DFT results

With r²SCAN+rVV10, we obtain for B2 AlOs(110) surface (6.4 Å thick) an electron work function of 4.94 eV. With PBEsol, we obtain for the (100) surface of HfNiGe2 (Pmn21) (5.8 Å film) an electron work function of 4.38 eV. With HSE03, we obtain for Ga5MoSc2(100) surface (I4mm, #107) (15.3 Å thick) an electron work function of 4.36 eV. Calculations on Sb3Te2(10-11) surface (R-3m, #166) (10.9 Å thick) with vdW-DF-C09 yield an electron work function of 4.69 eV. Calculations on CRhV2(11-20) surface (R3m, #160) (4.3 Å thick) with r2SCAN yield an electron work function of 4.17 eV. With HSE06, we obtain for NbP4Ta3(100) surface (Imm2, #44) (8.2 Å thick) an electron work function of 4.14 eV. With r²SCAN+rVV10, we obtain for CoPt2Zr(100) surface (I4/mmm, #139) (3.9 Å thick) an electron work function of 4.53 eV. Calculations on MoNb2Ti(110) surface (Fm-3m, #225) (11.3 Å thick) with HISS yield an electron work function of 4.58 eV.